{"formula": "strontium copper antimonide SrCu2Sb2", "sg": "P4/nmm", "case": "(100) slab, 9.1 Å slab", "xc": "DFT-PBEsol", "E_surf [J/m²]": 0.69}
{"formula": "MgCdAsCl (11-20) surface", "sg": "P3m1", "case": "4.4 Å slab", "xc": "DFT-PBEsol", "ionization potential (IP) [eV]": 5.46}
{"formula": "C15 MgCu2", "case": "point defect V(Cu) (q = 0), supercell of 24 atoms", "xc": "AM05", "density of states N(E) averaged over approximately E_F ± 0.4 eV [states/eV per atom]": 0.356}
{"formula": "chromium gallium carbide MAX phase (11-20) surface", "case": "7.1 Å slab", "xc": "DFT-PBE", "remark": "doubtful", "density of states N(E) averaged over approximately E_F ± 0.2 eV [states/eV per atom]": 1.137}
{"formula": "Ti2PbC MAX phase", "case": "point defect Mg(Ti), on 1 of 16 sublattice sites", "xc": "DFT (LDA)", "density of states N(E) averaged over approximately E_F ± 0.4 eV [states/eV per atom]": 0.471}
{"formula": "kalsilite (KAlSiO4)", "sg": "P6_3", "case": "point defect Fe(Si), on 1 of 6 sublattice sites", "xc": "DFT-PBEsol", "energy of substitution [eV]": 6.84}
{"formula": "Ni-Au compound Ni2Au", "sg": "C2/m", "case": "(100) slab, 19.6 Å slab", "xc": "DFT (LDA)", "net magnetic moment μ [μB/atom]": 0.37}
{"formula": "Ga2AlAsSb2", "sg": "Imm2", "xc": "DFT-PBEsol", "lowest zone-centre optic mode frequency (negative when imaginary) [cm⁻¹]": 50.27}